Computed values

DFT-HSE06 predicts that O interstitial near the amorphous Al2O3/amorphous InGa3Zn2O8 interface (site in a-Al2O3 at 2.9 Å from interface no. 2, coordinated by 4 Al in the +2 state and by 3 Al in the -2 state) (remark: one site in one model; the glass itself may hold the carrier; this method missed its lab check) has a transition level above valence band of amorphous InGa3Zn2O8 (0/-2) of 1.98 eV, a transition level below conduction band of amorphous InGa3Zn2O8 (0/-2) of 0.89 eV, a transition level above valence band of amorphous Al2O3 (0/-2) of 1.65 eV and a transition level below conduction band of amorphous Al2O3 (0/-2) of 3.79 eV.
r²SCAN with a full core hole gives an O atom (neighbours Ga at 1.82 Å (which has 4 O), In at 2.14 Å (5 O), In at 2.20 Å (6 O)) in a-InGaZnO4 (cooling rate 270 K/ps) (defect-free quenched configuration #4, spectral broadening 1 eV, measured ZnO peak used as the energy calibration standard) (remark: such values missed their lab check; a learned potential made the glass) an onset of the O K-edge absorption (where the cross-section reaches 0.25 Mb) of 531.65 eV, a centroid of the O K-edge absorption (over 528 to 548 eV) of 538.54 eV, a peak energy of the O K-edge absorption (1st of 4 peaks) of 533.4 eV, a peak energy of the O K-edge absorption (2nd of 4 peaks) of 535.8 eV, a peak energy of the O K-edge absorption (3rd of 4 peaks) of 538.9 eV and a peak energy of the O K-edge absorption (4th of 4 peaks) of 547.2 eV.
RPBE//rev-vdW-DF2 predicts that WBr5 on the (110) surface of tungsten (remark: the same calculation in rev-vdW-DF2 missed its lab check; some starts fell apart, so it may be short-lived) has an adsorption energy (negative if bound) of -3.90 eV and a formation energy (against W(s), HBr(g) and H2(g)) of -4.66 eV.
RPBE on r²SCAN+rVV10 geometries predicts that a shorted capacitor of tetragonal (P4mm) KNbO3 (001) between TiC(001) electrodes (16 cation planes thick, ending in NbO2 below and KO above, rock-salt TiC strained to fit the film, abrupt single-domain model, polarized toward the top interface) (remark: the same calculation in HSE06 missed its lab check; the electrode is strained by up to 8.1%; sensitive to the k-mesh; carriers spilled into the film in r2SCAN+rVV10, so barriers and fields reflect a pinned band edge, not the interface) has an electron barrier (interface that the polarization points away from) of 0.05 eV, an electron barrier (interface that the polarization points toward) of -0.52 eV, a hole barrier (interface that the polarization points away from) of 1.59 eV and a hole barrier (interface that the polarization points toward) of 2.16 eV.